## Cu2GeSe3 (Cc), (010) surface, 6.0 Å film
r²SCAN results
surface energy per unit area: 0.37 J/m²